Computed values

PtPdSi in P4/nmm | DFT (PBEsol) | cell volume per atom 14 A^3/atom
tetragonal NbZrGe2Sb2 in P4mm | r2SCAN meta-GGA | ρλ figure of merit for c-axis transport 83.73 10⁻¹⁶ Ω m²
NiAg4Sn in C2/m | DFT (PBEsol) | frequency of the lowest Γ-point optical mode (negative values denote imaginary frequencies) 57.85 cm-1
monoclinic AlGaB2P4 in Pm | DFT (PBEsol) (remark: doubtful) | electron effective mass m* 0.33 m₀
trigonal Pb2BO3Br in P321 | r2SCAN meta-GGA | frequency of the lowest Γ-point optical mode (negative values denote imaginary frequencies) 63.39 cm-1 | orientation-averaged phonon thermal conductivity at room temperature 0.945 W m-1 K-1 | in-plane (⊥ c) lattice thermal conductivity at room temperature 1.123 W m-1 K-1 | lattice thermal conductivity parallel to c (300 K) 0.589 W m-1 K-1 | average κL at room temperature (isotopically pure) 0.982 W m-1 K-1
rhombohedral Zr3SeS5 in R3, biaxial ε∥ = +1%, (0001) plane | DFT-LDA | energy difference ΔE with respect to the unstrained lattice 2.224 meV atom⁻¹ | average of the two in-plane principal stresses (tension taken as positive) 1.633 GPa
orthorhombic Y2La2O4TeSe in Amm2, biaxial ε∥ = +2%, (001) plane | DFT (PBEsol) (remark: without LO-TO splitting) | ω_max(Γ) 551 cm-1
WNb in P21/m | DFT (PBEsol) | DOS near EF (about ±0.2 eV) 0.642 states/eV per atom | mean magnitude of the group velocity on the Fermi surface 6.346 10⁵ m/s | ħω_p (directional average) 7.741 eV | directionally averaged resistivity–mean free path product 7.158 10⁻¹⁶ Ω m²
rhombohedral TaSc2LiO6 in R3, biaxial ε∥ = +1.5%, (0001) plane | HSE06 hybrid DFT (remark: without LO-TO splitting) | ω_max(Γ) 749 cm-1
tetragonal Ir3Fe in I4/mmm | DFT-LDA | total magnetic moment per atom 0.6 Bohr magnetons per atom
InGa3PSb3 in P3m1, +1% uniaxial strain along [0001] | DFT (PBEsol) (remark: without LO-TO splitting) | ω_max(Γ) 327 cm-1
trigonal HgCd2S2Te in P3m1 | HSE06 hybrid DFT | E_f -0.5 eV/atom
SrRuTeO6 in P312 | BEEF-vdW (remark: without LO-TO splitting) | ω_max(Γ) 628 cm-1
trigonal W3Ta2Ti in P-3m1 | rev-vdW-DF2 (remark: doubtful: it includes the strain energy of another functional's geometry) | E_f 0.0 eV/atom
NaAgAl2S2Te2 in C2 | r2SCAN meta-GGA | calculated bandgap energy 2.3 eV
CsYBiH in P3m1 | DFT (PBEsol) | E_f -0.4 eV/atom